Calculated properties

HfO<sub>2</sub> in the orthorhombic Pbcn structure with 6.25% In on the cation sublattice and 1.56% charge-compensating vacancies on the O sublattice, fully relaxed Hf<sub>30</sub>In<sub>2</sub>O<sub>63</sub> supercell, one special quasi-random structure
functional: DFT (r2SCAN)
remark: not checked against measurements
shortest lattice parameter of the pseudocubic cell: 4.913 Å
length of the middle pseudocubic axis: 5.233 Å
max(a<sub>pc</sub>, b<sub>pc</sub>, c<sub>pc</sub>): 5.738 Å

amorphous multicomponent oxide with In, Ga and Zn cations in a mole ratio of 2:1:1, O atom (bonded to 2 In and 2 Zn; 3.41 Å from the defect) at interstitial H (charge -1; as H on metal; nearest metals In at 1.8 Å, In at 2.3 Å, Zn at 2.4 Å, Zn at 3.0 Å and Zn at 3.1 Å)
functional: DFT (r2SCAN)
remark: such values missed their lab check; a learned potential made the glass; usually not the lowest form at this charge
nuclear quadrupole coupling constant C_Q of ¹⁷O: -2.70 MHz
electric field gradient asymmetry parameter: 0.56

interstitial B at the B20 CoSi(001)/Ti-terminated TiN(111) interface, Γ = 1/1.15 atoms/nm², 6:15 interface supercell, twisted by 0°, TiN lattice strained 1.5% and -2.4%
functional: RPBE
remark: the same calculation in r2SCAN missed its lab check; an idealized interface, with no sites tried inside the TiN; the interface was relaxed in a higher electronic state; the conductor would break within itself first
Rice-Wang ΔW<sub>sep</sub> per solute, solute retained on the cleaved CoSi surface (< 0 embrittling): 0.76 eV

CH<sub>2</sub>CO* → CH<sub>2</sub>C* + O* on Cu(111)
functional: harmonic transition-state theory on rev-vdW-DF2
remark: this method missed its lab check on barriers
log10 of the rate constant of the forward reaction in s⁻¹ at 200 °C: -2.1
log10 of the rate constant of the forward reaction in s⁻¹ at 300 °C: 0.3
log10 of the rate constant of the forward reaction in s⁻¹ at 400 °C: 1.9
base-10 logarithm of the per-site reverse rate constant in s⁻¹ at 300 °C and unit coverages: 6.2
log10 of the reactive sticking probability at 300 °C: -12.3

one Cl atom replacing one O atom in amorphous In-Zn oxide (In:Zn atomic ratio 2:1), 4-fold O site, pre-defect In–O distances 2.07/2.15/2.23/2.52 Å
functional: hybrid DFT (HSE06)
remark: a learned potential made the glass; not checked against measurements; one site in one model; includes a lasting rearrangement of the glass
energy change on filling the oxygen vacancy from ½Cl<sub>2</sub> (charge 0 before and +1 after, Fermi level at the conduction band edge, negative if favourable): -1.76 eV
energy change on filling the oxygen vacancy from ½Cl<sub>2</sub> (charge +2 before and +1 after, Fermi level at the conduction band edge, negative if favourable): -2.02 eV

OH-terminated amorphous Al<sub>2</sub>O<sub>3</sub> (7.2 OH nm⁻²), reaction [C2H5O]* + HfCl4 → Cl* + [C2H5O]HfCl3 at a full inhibitor layer of ethanol (bound by EtOH + OH* → C2H5O* + H2O; 5.4 per nm²), less one molecule per cell,, supercell area 1.11 nm², p<sub>gas</sub> = 10 Pa
functional: transition-state theory on ωB97M-V//r2SCAN+rVV10
remark: not checked against measurements; from a constrained structure, not a true saddle; one patch of a glass that a learned potential made; the products lie above the transition state; the slab has a lower form; with estimated vibrations
log10 of net reaction events per site per second at 150 °C, disregarding competing reactions: -2.5
log10 of net reaction events per site per second at 250 °C, disregarding competing reactions: 1.6
log10 of net reaction events per site per second at 350 °C, disregarding competing reactions: 3.5

an isolated pair of neutral Li and Rh atoms, lowest electronic state found, spin-unrestricted
functional: scalar-relativistic r2SCAN
expectation value of S² at a separation of 1.4 Å: 0.00
expectation value of S² at a separation of 1.5 Å: 2.00
expectation value of S² at a separation of 1.6 Å: 2.00
expectation value of S² at a separation of 1.8 Å: 2.02
expectation value of S² at a separation of 2 Å: 2.01

amorphous InGaO_x (In/Ga = 2/1), In atom (bonded to 6 O; 2.71 Å from the defect) at interstitial H (charge +1; as a hydroxyl; nearest metals In at 2.4 Å, In at 2.6 Å, In at 2.7 Å, In at 2.7 Å and Ga at 2.9 Å)
functional: LAK on r2SCAN geometries
remark: such values missed their lab check, which had only other elements; a learned potential made the glass
¹¹⁵In NMR quadrupolar coupling parameter C_Q: -255 MHz

OH-terminated amorphous SiO<sub>2</sub> (4.1 OH nm⁻²), reaction [C2H3O2]* + AlMe2(OiPr) → Me* + [C2H3O2]AlMe(OiPr) (AlMe2(OiPr) = isopropoxodimethylaluminium) at a full inhibitor layer of acetic acid (bound by AcOH + OH* → C2H3O2* + H2O; 3.4 per nm²), less one molecule per cell,, supercell area 1.45 nm², p<sub>gas</sub> = 10 Pa
functional: transition-state theory on optB88-vdW//r2SCAN+rVV10
remark: not checked against measurements; a higher saddle may lie on the way; an unconfirmed saddle; one patch of a glass that a learned potential made; the slab has a lower form; with estimated vibrations
log10 of the forward rate constant from the adsorbed state (s⁻¹) at 250 °C: -1.9

4H-SiC, Re<sub>Si</sub> defect, lattice site of multiplicity 2 and Wyckoff letter b, bonded to 4 C, bond lengths averaging 1.89 Å
functional: r2SCAN with HSE06 band edges
no-phonon line energy for hole trapping by the defect in charge state 0: 2.08 eV
Franck–Condon shift for hole capture at charge 0: 0.25 eV
avg. phonon energy (h⁺ capture at q = 0): 83 meV
lower bound on the HR factor for hole capture at charge 0: 3.0
classical activation energy for non-radiative capture of a hole by the defect with charge 0: 3.32 eV
photoluminescence linewidth at room temperature for recombination of a valence-band hole with the defect in charge state 0: 0.35 eV

free-standing (01-11) film of 6 cation layers cut from hexagonal (P-3m1) La2O3, indexed using lattice parameters 3.9, 3.9 and 6.1 Å, 2×1 simulation cell, 1 H<sub>2</sub>O per 55 Å² added to each of the two surfaces
functional: r2SCAN+rVV10
remark: not checked against measurements
surface excess stress parallel to the cell edge of length 7.86 Å (positive values indicate tension): -0.02 N/m
diagonal component of the surface stress tensor perpendicular to the 7.86 Å lattice vector (tension taken as positive): 0.39 N/m
shear surface stress along the 7.86 Å cell edge (absolute value): 0.23 N/m

OH-terminated amorphous TiO<sub>2</sub> (4.1 OH nm⁻²), reaction Ru(tmm)(CO)3 → Ru(tmm)(CO)2* + CO (Ru(tmm)(CO)3 = tricarbonyl(trimethylenemethane)ruthenium), supercell area 1.46 nm², p<sub>gas</sub> = 10 Pa
functional: transition-state theory on optB88-vdW//r2SCAN+rVV10
remark: r2SCAN+rVV10 missed its lab check on sticking probabilities; a lower path may exist; one patch of a glass that a learned potential made; with estimated vibrations
log10 of net reaction events per site per second at 150 °C, disregarding competing reactions: -10.1
log10 of net reaction events per site per second at 250 °C, disregarding competing reactions: -8.3
log10 of net reaction events per site per second at 350 °C, disregarding competing reactions: -7.1
log10 of net reaction events per site per second at 450 °C, disregarding competing reactions: -6.2

β-Ga<sub>2</sub>O<sub>3</sub>, As<sub>Ga</sub> defect, octahedral Ga site, neutral charge state, defect concentration 1 × 10²⁰ cm⁻³, directionally averaged
functional: PBEsol (partly with r2SCAN force constants) + T-matrix and Boltzmann transport
remark: the same calculation in r2SCAN missed its lab check
lattice thermal conductivity κ<sub>L</sub> at room temperature for a boundary mean free path of 20 nm: 5.33 W m-1 K-1
lattice thermal conductivity κ<sub>L</sub> at room temperature for a boundary mean free path of 100 nm: 8.49 W m-1 K-1
lattice thermal conductivity κ<sub>L</sub> at room temperature for a boundary mean free path of 1000 nm: 12.8 W m-1 K-1

an isolated pair of neutral V and Te atoms, lowest electronic state found, relative to the separate atoms
functional: scalar-relativistic CCSD(T)
remark: not checked against measurements
E<sub>int</sub> at R = 1.5 Å: 20.75 eV
E<sub>int</sub> at R = 1.6 Å: 12.76 eV
E<sub>int</sub> at R = 1.8 Å: 3.368 eV
E<sub>int</sub> at R = 2 Å: -0.912 eV
E<sub>int</sub> at R = 2.2 Å: -2.579 eV

Al-site Ta at the [1-10] symmetric tilt Σ3 (111) grain boundary in CsCl-type RhAl, one segregated atom for every 0.61 nm² of boundary
functional: RPBE
remark: not checked against measurements
minimum segregation energy over all sites, relative to a substitutional site in bulk RhAl (negative if bound): -0.40 eV

amorphous HfO2 with 6.7 OH per nm², O atom (in C5H9O2; bonded to C, and to Hf of the surface; one of 2 alike) of reacted tBuCOOH (split into C5H9O2 (on Hf) and H (on O)), coverage 0.84 per nm²
functional: r2SCAN ΔSCF on r2SCAN+rVV10 geometries
remark: not checked against measurements; one small patch, and a learned potential made the glass; other products may be lower
core-level O 1s binding-energy shift (relative to O bonded to C in gaseous tBuCOOH): -1.61 eV
initial-state part of the O 1s shift (relative to O bonded to C in gaseous tBuCOOH): 0.03 eV
final-state (screening) part of the O 1s shift (relative to O bonded to C in gaseous tBuCOOH): -1.64 eV

H-covered Si(001)-(2×1) with rebonded SB step edges, apart from the reacting sites, reaction GeCl4(g) → GeCl3* + Cl* (dissociative adsorption) at two neighbouring rebonded atoms at a step's foot (bare Si and bare Si), surface supercell of 4.73 nm²
functional: r2SCAN+rVV10
remark: this method missed its lab check on barriers; a lower path may exist
ΔE‡ (from the adsorbed state): 0.12 eV
apparent barrier referenced to separated reactants: -0.30 eV
activation energy of the reverse reaction: 3.08 eV
effective energy barrier (largest climb from any state to any later state on the path): 0.12 eV

the reaction CCHCHCCHCC* → CHCHC* + CCHCC* on Ru(10-15)
functional: optB88-vdW//rev-vdW-DF2
remark: not checked against measurements
reaction energy for separately adsorbed reactants and products: 0.16 eV

amorphous SiO2 between Ru(0001) electrodes with 1.1 more O per nm², model's 45 Ru atoms bonded to twelve Ru in the electrode in a stack
functional: PBEsol on r2SCAN geometries
remark: atoms' shifts narrowly missed their lab check; one small model of the interface
avg. Ru 3d ΔBE (initial state, vs. electrode-interior avg.): 0.10 eV
min. initial-state Ru 3d BE shift vs. the mean BE inside the electrode: -0.03 eV
highest Ru 3d binding energy shift in the initial-state approximation, relative to the average binding energy in the electrode interior: 0.20 eV

rhombohedral YOF, W<sub>Y</sub> defect
functional: hybrid DFT (HSE06)
no-phonon line energy for hole trapping by the defect in charge state +1: 3.50 eV
Franck–Condon shift for hole capture at charge +1: 1.43 eV
avg. phonon energy (h⁺ capture at q = +1): 69 meV
lower bound on the HR factor for hole capture at charge +1: 20.6
classical activation energy for non-radiative capture of a hole by the defect with charge +1: 0.75 eV
luminescence band maximum for radiative capture of a hole by the defect with charge +1: 2.07 eV

the gas-phase ion-pair formation e⁻ + SF4Cl → SF3Cl⁺ (as loosely held pieces) + F⁻ + e⁻
functional: CCSD(T)//ωB97X-D3(BJ)
remark: not checked against measurements
0 K thermochemical threshold energy: 8.78 eV

process MnI(CO)4(g) + e⁻ → Mn(CO)4(g) + I⁺(g) + 2e⁻
functional: ωB97M-V//ωB97X-D3(BJ)
remark: not checked against measurements; includes a large, rough spin-orbit shift; a ground state's spin is unsure
0 K thermochemical threshold energy: 13.19 eV

the gas-phase dissociative ionization e⁻ + GeMeI → GeMe + I⁺ + 2 e⁻
functional: r2SCAN-D4//ωB97X-D3(BJ)
remark: not checked against measurements
0 K thermochemical threshold energy: 13.33 eV

rock salt Al0.67Sc0.33N with Hf on 6.25% of the cation sites and compensating vacancies on 2.08% of the cation sites, stress-free, one quasi-random Al28Sc16Hf3N48 cell
functional: HSE06 on r2SCAN+rVV10 geometries
remark: not checked against measurements
valence-band-edge shift from the wurtzite phase, referenced to the anions: 0.36 eV
CBM relative to wurtzite CBM (aligned at the anions): -1.32 eV

Hf<sub>0.5</sub>Zr<sub>0.5</sub>O<sub>2</sub> (polar orthorhombic Pca2₁) doped with Sr on 3.12% of the cation sublattice and charge-balanced by vacancies on 1.56% of O sites, (111) film, ε<sub>xx</sub> = ε<sub>yy</sub> = -1%, single SQS cell (Zr<sub>16</sub>Hf<sub>15</sub>SrO<sub>63</sub>)
functional: DFT (PBEsol)
remark: not checked against measurements
a-axis lattice parameter: 5.229 Å
unit-cell edge b: 5.025 Å
cell parameter c: 5.064 Å

C (space group Fd-3m), Ru<sub>C</sub> defect, using elemental reference phases for the atomic chemical potentials
functional: hybrid DFT (HSE06)
remark: a hybrid suits this metal reservoir poorly; not checked against measurements
formation energy for E<sub>F</sub> in the middle of the band gap: 8.73 eV
preferred defect charge q with the electron chemical potential at mid-gap: 0.00 e
formation energy in the +1 charge state with the Fermi level at the valence band maximum: 8.60 eV
formation energy in the 0 charge state with the Fermi level at the valence band maximum: 8.73 eV
formation energy in the -1 charge state with the Fermi level at the valence band maximum: 13.65 eV

low-density a-InGaZnO<sub>4</sub> model with ρ = 5.53 g·cm⁻³, O atom (bonded to 2 In and 2 Zn at 2.04 to 2.21 Å), quenched sample no. 2, free of defects
functional: LAK on r2SCAN geometries
remark: such values missed their lab check; a learned potential made the glass
nuclear quadrupole coupling constant C_Q of ¹⁷O: 0.80 MHz

reaction of NH<sub>2</sub>OH, via its O atom, with the ZrO<sub>2</sub> cluster model Zr(OH)<sub>3</sub>-OZr(OH)<sub>3</sub> that breaks the Zr–O bond in aqueous solution, 3 additional explicit water molecules, 1 M etchant, direct pathway without adduct formation
functional: ωB97M-V/SMD//B3LYP-D4
remark: this method missed its lab check; the metal has fewer neighbors than in many solids, so may react far more easily than its film; the metal may hold too few waters; ωB97M-V's barriers on metals are below measured ones; forms with a further bridge, which can be much lower, were left out
ΔG‡ at 25 °C (maximum rise in G from the reactants or any prior minimum): 51.0 kJ mol⁻¹
lg(k/s⁻¹) per bond from Eyring theory at 25 °C and c(etchant) = 1 mol/L: 3.9

CH<sub>3</sub>NH/Co(0001)
functional: RPBE//rev-vdW-DF2
remark: the same calculation in rev-vdW-DF2 missed its lab check
ΔE<sub>form</sub> with CH<sub>4</sub>, NH<sub>3</sub> and H<sub>2</sub> gases as the energy reference: 1.35 eV

Cu at a Σ = 5 (001) twist boundary in fcc Ir, one segregated atom for every 0.74 nm² of boundary
functional: DFT (r2SCAN)
remark: this method missed its lab check
minimum segregation energy over all sites, relative to a substitutional site in bulk Ir (negative if bound): -0.27 eV

the reaction CH3OH* → CH2OH* + H* on Si-terminated TaSi2(10-12)
functional: harmonic transition-state theory on r2SCAN+rVV10//rev-vdW-DF2
remark: the same calculation in rev-vdW-DF2 missed its lab check on barriers
log10 of the rate constant of the forward reaction in s⁻¹ at 200 °C: -0.4
log10 of the rate constant of the forward reaction in s⁻¹ at 300 °C: 1.9
log10 of the rate constant of the forward reaction in s⁻¹ at 400 °C: 3.6
base-10 logarithm of the per-site reverse rate constant in s⁻¹ at 300 °C and unit coverages: -1.9
log10 of the reactive sticking probability at 300 °C: -9.0

bare Mo(110), surface Mo atom (bonded to 10 Mo, and to N and Sn of the adsorbate; 0.2 Å above the adsorbate-free surface's top heavy atom; one of 3 alike) beside reacted Sn(NMe2)4 (split into C4H12N2Sn (on Mo) and 2 × C2H6N (on Mo)), coverage 0.89 per nm²
functional: r2SCAN+rVV10
remark: other products may be lower
shortest Mo-Mo bond distance: 2.67 Å
length of the longest molybdenum–molybdenum bond: 3.28 Å
length of the Mo-N bond to the adsorbed species: 2.27 Å
length of the Mo-Sn bond to the adsorbed species: 3.06 Å